Calculated properties

## ThP7 (P212121)
r²SCAN results
DOS(EF) (with SOC): 0.11 per eV per atom

## Y3PdPt2 (Cmmm)
r²SCAN results
DOS(EF) (with SOC): 0.54 per eV per atom

## ScHf5Si4 (P4/m, #83)
r²SCAN results
DOS(EF) (with SOC): 0.69 per eV per atom
SOC-corrected cohesive energy: 6.09 eV per atom

## Ba3IrIn (P21/c)
r²SCAN results
DOS(EF) (with SOC): 0.78 per eV per atom